DFT results

Crystal & Space group & Case & Method & Remark & γ_surf [J m⁻²] \\
\hline
magnesium metasilicate (MgSiO3) & C2/m, #12 & (100) surface plane, 5.2 Å thin film & PBE & - & 0.87 \\
ordered Ga0.5Al0.5P (11-20) surface & P3m1, #156 & 7.8 Å thin film & PBEsol & doubtful: it includes the strain energy of another functional's geometry & 0.86 \\